Cd3O7Zn4 (Cm, No. 8), Mg_Zn (site 1 of 4), on 1 of 12 sublattice sites by r2SCANh -> calculated largest gap near EF 1.040 eV, calculated gap between the highest occupied and lowest unoccupied levels 1.040 eV
zinc telluride (ZnTe) by revM06 -> calculated largest gap near EF 3.738 eV, calculated gap between the highest occupied and lowest unoccupied levels 3.738 eV; vs experimental value: band gap 2.25 eV (cubic, 300 K)